First-principles data

| compound | space group | case | method | shortest bond length of C at the dislocation core in the -1 charge state [Å] | Löwdin atomic charge of C at the dislocation core (defect charge state -1) [e] | core-centre distance of the minimum-energy site, charge -1 [Å] | ΔV/V (Voronoi) of its most favorable site in the clean core (q = -1) [%] |
|---|---|---|---|---|---|---|---|
| indium(III) phosphide (InP) | F-43m, no. 216 | C_P at the P core of the 90° Shockley partial dislocation, Burgers vector 1/6⟨112⟩, line along ⟨110⟩, glide plane (111), core structure: glide set, with the double-period reconstruction, one defect per 16.7 Å of line | DFT-r2SCAN | 2.17 | -0.86 | 4.2 | -5.9 |